Computed values

Compound  Space group  System  Method  Remark  Result  experiment
B1 PbSe  -  -  r2SCAN+rVV10 with HSE06 band edges  -  p-type pinning level above the valence band edge -0.73 eV; n-type doping limit below the CBM -0.26 eV  -
corundum (Al₂O₃)  -  Zn incorporated on the Al sublattice next to Ge incorporated on the Al sublattice  HSE06 hybrid DFT  some electrons of Ge_Al–Zn_Al(-4) may be the host's own; Ge_Al–Zn_Al(-4) may not be converged; some electrons of Ge_Al(-3) may be the host's own  binding energy E_b (positive means attraction) for Ge_Al⁻³ + Zn_Al⁻¹ → (Ge_Al–Zn_Al)⁻⁴ -0.94 eV  -
Ag3AuSe2  I4132  interstitial Ag, in the growth that favours it most  r2SCAN with HSE06 band edges  -  formation energy (E_F = E_g/2) 0.36 eV  -
wurtzite-kesterite Ag₂ZnSiS₄  -  -  r2SCAN meta-GGA  -  ΔE_hull 0.0 meV per atom; cohesion energy 3.58 eV atom⁻¹; theoretical density 4.36 g/cm3  density 4.366 g/cm³ (monoclinic, calculated from X-ray cell)
B1 ZrN  -  dilute O incorporated on the N sublattice  r2SCAN meta-GGA  with a chemical potential of -3.43 eV for the replaced atom  heat of solution with respect to the pure elemental solute -4.90 eV  -
BAs  F4̄3m, #216  migration of the vanadium interstitial, zinc-blende, singly positive, unpaired electrons: 2  HSE06 hybrid DFT  -  migration barrier in all three dimensions 2.48 eV  -
Mn₃Au₁₁(201̄) surface  C2/m, #12  top layer half a layer of Au, then half a layer of Au, half a layer of Au, Au, Au and Mn  r2SCAN meta-GGA  -  scalar surface stress ½ Tr f (positive if tensile) 1.4 N/m  -
CdₓRh₁₋ₓSe (x = 0.875)  P6₃mc, #186  random-alloy phase  r2SCAN+rVV10  -  ΔH_f -0.58 eV atom⁻¹  -